Simulation summary

## clean (110) facet of W, HfCl4 adsorbed on a full inhibitor layer of butyltrihydroxysilane (bound by Si(nBu)(OH)3 → SiC4H11O3* + ½ H2; 5.4 per nm²), 1.48 nm² supercell, gas pressure 10 Pa
transition-state theory on r2SCAN+rVV10 results
remark: not checked against measurements; with estimated vibrations
log10(θ) at adsorption-desorption equilibrium for the intact molecule, 250 °C, reactions ignored: -9.8